DFT results

zincblende cadmium sulfide (space group F-43m, #216), under +4.5% shear between [001] and [110] by PBEsol => nearest-neighbor distance averaged over all atoms 2.522 Å, shortest S nearest-neighbour distance 2.522 Å, distance from S to its farthest first-shell neighbor 2.533 Å
thallium iodide, freestanding sheet, ε_biax = +1.5% in plane by r2SCAN => nearest-neighbor distance averaged over all atoms 3.275 Å, height difference Δz between the highest and lowest atoms 3.414 Å, shortest Tl nearest-neighbour distance 3.275 Å, distance from Tl to its farthest first-shell neighbor 3.565 Å